DFT results

the reaction Ru(CH2CHCHCH2)(PhEt)* + O* → Ru(PhEt)* + CH2CHCHCH2O* on Ru(0001), PhEt: ethylbenzene by harmonic transition-state theory on optB88-vdW//rev-vdW-DF2 (remark: the same calculation in rev-vdW-DF2 missed its lab check on barriers; a bond is so stretched that an adsorbate may be little more than its pieces; the barrier may be far too high, as the path may not begin at the reactant's lowest pose; only an estimate, as no saddle converged) -> log10 of the forward rate constant in s⁻¹ (200 °C, per site at unit coverages) -9.9, log10 of the forward rate constant in s⁻¹ (300 °C, per site at unit coverages) -6.0, log10 of the forward rate constant in s⁻¹ (400 °C, per site at unit coverages) -3.3
hexagonal GaN, interstitial fluorine paired with manganese substituting for gallium, charge 0, spin 3/2, about Cs symmetry, nucleus: Mn with 1 F at 1.82 Å and 4 N at 1.92 to 2.02 Å, part of the defect and with the most spin by PBEsol on HSE06 geometries (remark: not checked against measurements; the sign means little, as η is near 1) -> quadrupole coupling eQVzz/h of ⁵⁵Mn -47.8 MHz
surface-hydroxylated m-ZrO2(-111) (4.5 OH_br/nm²), surface Zr atom (bonded to 6 O, and to N of the adsorbate; 1.3 Å below the adsorbate-free surface's top heavy atom) beside intact adsorbed SiH(NMe2)3, areal coverage of 0.75 per square nanometer by HSE06 ΔSCF on r2SCAN+rVV10 geometries (remark: its lab check passed, but had no case like this; its calibration, in a metal, may not carry over; a bond of the surface opens; less sure for a transition metal in a compound) -> core-level Zr 3d5/2 binding energy (from the vacuum level of the adsorbate-free surface, calibrated to one measured line) 186.36 eV
amorphous HfO2 with a surface OH density of 6.7 nm⁻², O atom (in C4H13HfN2O; bonded to H and Hf; accepting 2 H bonds from O) of the adsorbed product of the step O-Hf(NMe2)3* + H2O → O-Hf(NMe2)2(OH)* + HNMe2 (earlier: Hf(NMe2)4 binds at O-H and loses NMe2 as HNMe2), areal coverage of 0.84 per square nanometer by PBEsol ΔSCF on r2SCAN+rVV10 geometries (remark: its lab check passed, but had no case like this; one small patch, and a learned potential made the glass; the product may have lower forms) -> core-level O 1s binding energy (from the vacuum level of the adsorbate-free surface, calibrated to one measured line) 536.09 eV, core-level O 1s binding-energy shift (relative to the substrate's own line) 1.58 eV